Relaxed structures from a DFT study of the aqueous cleavage of the Si-N bond of Si(NHSiH3)2(NH2)-NH2 (a cluster model of silicon nitride) by H3PO4 with H3O⁺; 3 further explicit waters, its parts already together

They can include metastable forms and fragments. Learned potentials proposed many of the starting structures.

The reactants' complex (24 H, 4 N, 8 O, 1 P and 3 Si atoms, charge +1, singlet), relaxed in B3LYP-D4 in a continuum of water:
40
pbc="F F F"
N -0.4 0.986 2.617
Si 0.773 0.05 1.597
N 2.07 -0.483 2.521
Si 2.619 -2.136 2.712
N -0.065 -1.127 0.755
Si -1.369 -2.179 1.24
N 1.301 1.336 0.447
O -3.421 3.018 -0.902
P -2.437 1.831 -0.425
O -2.862 0.626 -1.204
O -0.974 2.317 -0.85
O -2.437 1.76 1.078
O 2.218 0.308 -1.948
O 0.05 1.667 -3.141
O -1.531 -0.582 -3.155
O 0.571 -1.826 -1.984
H -0.793 0.423 3.384
H 0.023 1.81 3.066
H 2.622 0.218 3.022
H 3.182 -2.669 1.448
H 3.663 -2.118 3.76
H 1.491 -3.005 3.123
H 0.276 -1.338 -0.202
H -0.919 -3.591 1.283
H -2.503 -2.071 0.296
H -1.786 -1.749 2.595
H 1.932 2.033 0.865
H 0.48 1.847 0.044
H -3.289 3.853 -0.422
H -1.231 1.332 2.023
H -0.65 2.095 -1.792
H 1.798 0.933 -0.395
H 1.766 -0.57 -2.025
H 3.138 0.175 -2.22
H -0.486 0.869 -3.361
H 0.908 1.298 -2.837
H -2.144 -0.94 -3.814
H -2.089 -0.167 -2.439
H 0.729 -2.734 -2.28
H -0.222 -1.499 -2.48

The products' complex (24 H, 4 N, 8 O, 1 P and 3 Si atoms, charge +1, singlet), relaxed in B3LYP-D4 in a continuum of water:
40
pbc="F F F"
N -0.698 -1.503 0.732
Si 0.438 -0.064 0.677
N 2.015 -0.605 0.922
Si 2.881 -1 2.377
N -0.134 1.01 1.841
Si 0.68 2.178 2.836
N -1.421 3.196 -0.818
O 1.424 0.101 -3.021
P -0.027 0.301 -2.414
O -0.576 1.596 -2.922
O -0.871 -0.936 -2.599
O 0.245 0.482 -0.842
O -2.985 -0.849 -0.885
O 2.671 -1.879 -1.802
O 0.263 -3.096 -1.44
O -2.923 1.373 0.731
H -1.654 -1.29 0.378
H -0.795 -1.89 1.678
H 2.48 -0.903 0.055
H 3.289 -2.427 2.363
H 4.102 -0.171 2.526
H 1.975 -0.752 3.522
H -0.608 3.514 -0.281
H 0.249 3.553 2.477
H 2.137 2.041 2.613
H 0.38 1.962 4.273
H -3.803 1.64 1.038
H -1.958 4.013 -1.123
H 1.944 -0.664 -2.62
H -2.337 -0.914 -1.632
H -1.095 2.645 -1.653
H -3.722 -1.439 -1.1
H -0.215 -2.435 -2.006
H -2.017 2.582 -0.215
H 3.356 -2.361 -2.291
H 1.916 -2.507 -1.689
H -0.031 -3.974 -1.727
H -0.349 -2.268 0.115
H -3.07 0.596 0.141
H -1.154 1.143 1.784

An intermediate (24 H, 4 N, 8 O, 1 P and 3 Si atoms, charge +1, singlet), relaxed in B3LYP-D4 in a continuum of water:
40
pbc="F F F"
N 1.126 1.17 1.797
Si 1.279 0.984 -0.054
N 2.745 0.279 -0.598
Si 3.071 -1.351 -1.099
N 0.025 1.666 -1.009
Si -1.312 0.85 -1.76
N 2.17 2.782 -0.004
O 0.42 -0.575 0.005
P -0.059 -1.698 0.971
O 0.544 -1.57 2.326
O 0.275 -3.068 0.303
O -1.636 -1.656 0.985
O -2.754 0.25 2.286
O -0.597 -3.368 -2.095
O -3.068 -2.608 -1.25
O -1.363 2.585 1.95
H 1.919 1.634 2.251
H -1.465 2.979 1.068
H 3.534 0.904 -0.754
H 2.108 -1.841 -2.114
H 3.08 -2.306 0.034
H 4.429 -1.333 -1.702
H 0.122 2.634 -1.307
H -0.902 -0.327 -2.562
H -2.35 0.424 -0.796
H -1.925 1.846 -2.679
H 1.566 3.519 0.376
H 3.032 2.801 0.554
H -2.07 -0.874 1.487
H 0.276 1.73 2.02
H 2.437 3.089 -0.946
H -3.665 0.384 1.981
H -2.3 1.118 2.147
H 1.008 0.247 2.26
H -0.24 -2.655 -2.649
H -0.035 -3.193 -0.668
H -2.681 -2.266 -0.415
H -3.619 -3.36 -0.984
H -1.545 -3.12 -1.932
H -1.578 3.294 2.577
